First-principles data

1. Ge₂Sb₂Se₅ (P-3m1, No. 164), electron carriers: HSE06 + spin-orbit coupling maximum power factor per unit relaxation time (PF/τ) at 600 K 44 ×10¹⁰ W/(m K² s), maximum power factor per unit relaxation time (PF/τ) at 900 K 73 ×10¹⁰ W/(m K² s)
2. Zr₆RuZn (I4/mmm, No. 139): r²SCAN number of electrons outside the atoms per formula unit 0.24
3. MnPd₂Sn₄ (R-3m, No. 166): r²SCAN + spin-orbit coupling local orbital moment on Mn for spin quantisation along the c axis 0.015 Bohr magnetons, local orbital moment on Mn for spin quantisation along the a axis 0.016 Bohr magnetons
4. Ta₆Nb₅ (C2/m, No. 12): r²SCAN CIELAB b* -4, CIE 1976 a,b chroma 5
5. CrSiS₃ (R-3, No. 148): r²SCAN + spin-orbit coupling local orbital moment on Cr for spin quantisation along the c axis -0.016 Bohr magnetons, local orbital moment on Cr for spin quantisation along the a axis -0.015 Bohr magnetons
6. LaIrSe3 (Pnma): r²SCAN principal EFG component Vzz at the Ir site 8.99 ×10²¹ V/m², ηQ(Ir) 0.62
7. PbPdF₄ (I4/mcm, No. 140), p-type conduction: HSE06 + spin-orbit coupling maximum power factor per unit relaxation time (PF/τ) at 300 K 4.1 ×10¹⁰ W/(m K² s)
8. ZnS (P3m1, No. 156), electron carriers: HSE06 + spin-orbit coupling maximum power factor per unit relaxation time (PF/τ) at 300 K 1.5 ×10¹⁰ W/(m K² s), maximum power factor per unit relaxation time (PF/τ) at 600 K 4.7 ×10¹⁰ W/(m K² s), maximum power factor per unit relaxation time (PF/τ) at 900 K 8.4 ×10¹⁰ W/(m K² s)
9. cubic InP(100) covered by cubic GaSb(100), coincidence cell 2: r²SCAN+rVV10 work of separation W_sep 1.85 J/m^2, interfacial dipole shift -0.06 eV
10. Y₂IrAuGa₄ (Amm2, No. 38): r²SCAN magnitude of the Au quadrupole coupling constant 200 MHz, max. NQR freq. (Au) 102 MHz
11. SrGa12O19 (P63/mmc), holes: r²SCAN + spin-orbit coupling thermoelectric power at 900 K and a carrier density of 1e+18 cm⁻³ 777 uV/K, thermoelectric power at 900 K and a carrier density of 1e+19 cm⁻³ 579 uV/K, thermoelectric power at 900 K and a carrier density of 1e+20 cm⁻³ 381 uV/K, thermoelectric power at 900 K and a carrier density of 1e+21 cm⁻³ 189 uV/K
12. C6H6Cl2HgN2O (P-1): r²SCAN+rVV10 principal EFG component Vzz at the Hg site 27.3 ×10²¹ V/m², ηQ(Hg) 0.53, magnitude of the Hg quadrupole coupling constant 256 MHz, max. NQR freq. (Hg) 134 MHz
13. ZnTe (P6₃mc, No. 186), p-type conduction: HSE06 + spin-orbit coupling maximum power factor per unit relaxation time (PF/τ) at 300 K 4.4 ×10¹⁰ W/(m K² s), maximum power factor per unit relaxation time (PF/τ) at 600 K 12 ×10¹⁰ W/(m K² s), maximum power factor per unit relaxation time (PF/τ) at 900 K 20 ×10¹⁰ W/(m K² s)
14. SrPdIrO₆ (P-31c, No. 163): r²SCAN principal EFG component Vzz at the Ir site 9.98 ×10²¹ V/m², ηQ(Ir) 0.00
15. Y₂HfInN (P4/mmm, No. 123): r²SCAN principal EFG component Vzz at the Y site -10.3 ×10²¹ V/m², ηQ(Y) 0.35, principal EFG component Vzz at the Hf site -59.5 ×10²¹ V/m², ηQ(Hf) 0.00, magnitude of the Hf quadrupole coupling constant 4848 MHz, max. NQR freq. (Hf) 1039 MHz
16. Zr₂IrGe (P2₁/m, No. 11): r²SCAN principal EFG component Vzz at the Ir site 9.18 ×10²¹ V/m², ηQ(Ir) 0.30, magnitude of the Ir quadrupole coupling constant 181 MHz, max. NQR freq. (Ir) 91.9 MHz